First-principles data

[r2SCAN+rVV10] triclinic C20H12Cl4N2O2 (P-1): elastic modulus c44 = 10.0 GPa, elastic modulus c55 = 14.0 GPa, elastic modulus c66 = 5.5 GPa, elastic modulus c14 = -0.5 GPa, elastic modulus c15 = -1.9 GPa, elastic modulus c16 = 0.1 GPa
[DFT-r2SCAN] Rb5SbO5 (C2): elastic modulus c11 = 64.2 GPa, elastic modulus c12 = 30.3 GPa, elastic modulus c13 = 10.3 GPa, elastic modulus c22 = 38.7 GPa, elastic modulus c23 = 20.0 GPa, elastic modulus c33 = 43.3 GPa
[DFT-r2SCAN] orthorhombic Y3Co2Ge3 (Cmcm): elastic modulus c11 = 205 GPa, elastic modulus c12 = 67.5 GPa, elastic modulus c13 = 47.1 GPa, elastic modulus c22 = 164 GPa, elastic modulus c23 = 46.0 GPa, elastic modulus c33 = 196 GPa
[DFT-r2SCAN] monoclinic Ag3MgF6 (P21/c): elastic modulus c46 = 7.9 GPa
[r2SCAN+rVV10] triclinic C22H22Cl2S2 (P-1): elastic modulus c24 = 1.3 GPa, elastic modulus c25 = 1.9 GPa, elastic modulus c26 = -3.1 GPa, elastic modulus c34 = 2.3 GPa, elastic modulus c35 = 2.2 GPa, elastic modulus c36 = -2.5 GPa
[DFT-r2SCAN] orthorhombic BaPtAuAl5 (Imm2): elastic modulus c11 = 159 GPa, elastic modulus c12 = 59.3 GPa, elastic modulus c13 = 35.7 GPa, elastic modulus c22 = 162 GPa, elastic modulus c23 = 42.2 GPa, elastic modulus c33 = 136 GPa
[DFT-r2SCAN] orthorhombic Ca2Ir2Cu (Immm): elastic modulus c44 = 27.7 GPa, elastic modulus c55 = 29.9 GPa, elastic modulus c66 = 52.1 GPa
[r2SCAN+rVV10] orthorhombic Sr2Au2Bi (Cmmm): elastic modulus c11 = 97.4 GPa, elastic modulus c12 = 38.9 GPa, elastic modulus c13 = 31.7 GPa, elastic modulus c22 = 99.0 GPa, elastic modulus c23 = 30.2 GPa, elastic modulus c33 = 63.3 GPa
[DFT-r2SCAN] orthorhombic MnTh2N3 (Immm): elastic modulus c11 = 314 GPa, elastic modulus c12 = 110 GPa, elastic modulus c13 = 125 GPa, elastic modulus c22 = 403 GPa, elastic modulus c23 = 132 GPa, elastic modulus c33 = 383 GPa
[r2SCAN+rVV10] triclinic Sm(IO3)3·2H2O (P-1): elastic modulus c45 = -3.6 GPa, elastic modulus c46 = -2.9 GPa, elastic modulus c56 = 0.6 GPa
[DFT-r2SCAN] monoclinic Ca3AgGa3 (C2/m): elastic modulus c11 = 66.8 GPa, elastic modulus c12 = 38.7 GPa, elastic modulus c13 = 34.2 GPa, elastic modulus c22 = 72.4 GPa, elastic modulus c23 = 30.3 GPa, elastic modulus c33 = 77.9 GPa
[DFT-r2SCAN] γ-sodium borohydride: elastic modulus c11 = 34.6 GPa, elastic modulus c12 = 12.5 GPa, elastic modulus c13 = 13.9 GPa, elastic modulus c22 = 44.0 GPa, elastic modulus c23 = 13.8 GPa, elastic modulus c33 = 38.3 GPa